Simulation summary

* Sn2Pb3SeTe4 [Cm]: DFT-LDA (remark: doubtful: the gap is so narrow that the bands may be inverted) hole effective mass (harmonic mean over directions) 0.097 m_0
* YScInN3 [Imm2], (001) plane strained biaxially by -1.6%: DFT (PBEsol) unit cell dimension a 3.252 Å, length of lattice vector b 4.611 Å, unit cell dimension c 9.908 Å, density ρ 6.500 g/cc, mean NN distance 2.267 Å, min. Y–1NN distance 2.310 Å
* Au2PbPSb [Amm2], ε_[010] = +2.4%, uniaxial: PET-OMAD-S (machine-learned potential) volume 25.5 A^3/atom
* CaMg4Y [F-43m]: MACE-MPA-0 (machine-learned potential) (remark: without LO-TO splitting) maximum zone-center phonon frequency (no LO-TO splitting) 290 1/cm
* CuBiC2O6 [R-3]: DFT (PBEsol) (remark: doubtful) hole effective mass (harmonic mean over directions) 2.858 m_0
* Bi2Sb2SeTe5, sheet, +3% uniaxial strain along a shortest lattice vector: DFT (PBEsol) in-plane lateral strain -0.794 %
* Co2Ni2Ag [R-3m]: r2SCAN meta-GGA (remark: doubtful: it includes the strain energy of another functional's geometry) ΔEf 0.24 eV/atom
* CaPb3I8, isolated sheet, +0.75% equibiaxial in-plane strain: HSE06@PBE ionization potential (IP) 6.99 eV